Pb2Ta2O7 (R-3m, No. 166)
functional: r2SCAN
density: 9.85 g/cm³
E_compound − E_competing phases: 56 meV atom⁻¹
cohesive energy of the solid: 6.24 eV/atom

MnRuIrSn (F-43m)
functional: r2SCAN
density: 12.71 g/cm³
E_compound − E_competing phases: 14 meV atom⁻¹
cohesive energy of the solid: 5.27 eV/atom
density of states at the Fermi energy: 0.47 per eV per atom

Sc3Pb2N2 (P-3m1, No. 164)
functional: r2SCAN
density: 7.77 g/cm³
E_compound − E_competing phases: 86 meV atom⁻¹
cohesive energy of the solid: 5.21 eV/atom
density of states at the Fermi energy: 0.22 per eV per atom

TaPt2 (P-3m1)
functional: r2SCAN
density: 19.48 g/cm³
cohesive energy of the solid: 6.62 eV/atom
density of states at the Fermi energy: 0.884 per eV per atom

FeTi3TaO10 (Fdd2, No. 43)
functional: r2SCAN+U
density: 5.06 g/cm³
E_compound − E_competing phases: 13 meV atom⁻¹

CoScAlO4 (P2/m, No. 10)
functional: r2SCAN+U
density: 4.26 g/cm³
E_compound − E_competing phases: 39 meV atom⁻¹

Ge2O3(TeO3) (P31m, No. 157)
functional: r2SCAN
density: 6.13 g/cm³
E_compound − E_competing phases: 113 meV atom⁻¹
cohesive energy of the solid: 4.47 eV/atom

CsTi7Bi3 (P-3m1, No. 164)
functional: r2SCAN+rVV10
density: 6.88 g/cm³
E_compound − E_competing phases: 23 meV atom⁻¹
cohesive energy of the solid: 4.14 eV/atom
density of states at the Fermi energy: 0.55 per eV per atom

MnO(SeO4) (C2/c, No. 15)
functional: r2SCAN+U+rVV10
density: 4.31 g/cm³
E_compound − E_competing phases: 112 meV atom⁻¹

NiCu10ZnGe4 (P21/m, No. 11)
functional: HSE06
density: 8.54 g/cm³
E_compound − E_competing phases: 37 meV atom⁻¹

Li2FeO2 (Immm)
functional: r2SCAN+U
density: 3.30 g/cm³
E_compound − E_competing phases: 9 meV atom⁻¹

Rh2CuGa4 (R3m, No. 160)
functional: r2SCAN
density: 8.84 g/cm³
E_compound − E_competing phases: 34 meV atom⁻¹
cohesive energy of the solid: 4.20 eV/atom
density of states at the Fermi energy: 0.31 per eV per atom